Computed values

DFT-HSE06 gives the ZrAu2Al (110) surface (Fm-3m, #225) (t_film = 7.0 Å) a work function φ of 4.32 eV.
PET-OMat-S (machine-learned potential) predicts that V2AlN (R-3m, #166) (remark: without LO-TO splitting) has a highest-frequency Γ mode without LO–TO splitting of 596 cm^-1.
revTPSS predicts that P_Se in Ge3SeTe2 (P3m1, #156) (sublattice concentration 1/4) (remark: doubtful: it includes the strain energy of another functional's geometry) has a substitution energy of 0.94 eV.
mBEEF predicts that the Ba8Sr6Ir (11-20) surface (R-3, #148) (t_film = 11.4 Å) has a near-Fermi-level density of states (DOS, window half-width ≈ 0.2 eV) of 1.210 states/eV per atom.
DFT (LDA) predicts that Sr3MgIn (Cmcm, #63) (remark: doubtful: it includes the strain energy of another functional's geometry) has an E_f of -0.27 eV per atom.
r²SCAN+SOC gives Sb_Ge (site 1 of 11) in SnGe11 (Pm, #6) (sublattice concentration 1/44) (remark: doubtful: it includes the strain energy of another functional's geometry) a substitution energy of 0.68 eV.
HSE03 predicts that Co_Ti in TiAu4 (C2/m, #12) (sublattice concentration 1/6) has a near-Fermi-level density of states (DOS, window half-width ≈ 0.4 eV) of 0.281 states/eV per atom, a spin polarisation in the vicinity of the Fermi level of 1.25 %, a net spin magnetic moment per cell of 3.748 Bohr magnetons and a maximum local spin moment of 2.592 Bohr magnetons.
DFT-PBEsol predicts that Te_Ga in tetragonal silver gallium sulfide (sublattice concentration 1/8) (remark: doubtful) has a net spin magnetic moment per cell of 0.333 Bohr magnetons and a maximum local spin moment of 0.074 Bohr magnetons.
HSEsol gives the KHSe3 (001) surface (P-1, #2) (t_film = 6.3 Å) a computed minimum direct band gap of 2.370 eV.
BEEF-vdW gives neutral Ni_Ge in InNiGe (F-43m, #216) (24-atom cell, μi = μi(pure element)) (remark: doubtful: it includes the strain energy of another functional's geometry) a ΔEf of 0.52 eV.
DFT (LDA) gives Si5Ge4Sn (Cm, #8) a computed HOMO-LUMO gap of 0.199 eV.
BEEF-vdW gives Fe_Mo (next to 8 Mo) in W3Mo5 (Im-3m, #229) (sublattice concentration 1/20) (remark: doubtful: it includes the strain energy of another functional's geometry) a substitution energy of 0.61 eV.
DFT-r2SCAN predicts that TaNb3Co4 (Pm, #6) has a near-Fermi-level density of states (DOS, window half-width ≈ 0.4 eV) of 0.670 states/eV per atom and an enthalpy of mixing ΔH_mix from the Cmcm end members TaCo and NbCo of 0.310 meV per atom.
DFT-r2SCAN predicts that the K4OBr2 (100) surface (I4/mmm, #139) (t_film = 5.1 Å) has an electron affinity (EA) of 1.07 eV.
DFT-PBEsol gives Cu2GeSTeSe (P1) an average volume per atom of 21.7 A^3/atom.
DFT-r2SCAN gives Zr substituting for La (next to 12 La) in La5Au (P4/mmm) (1 in 20) a near-Fermi-level density of states (DOS, window half-width ≈ 0.4 eV) of 1.254 states/eV per atom.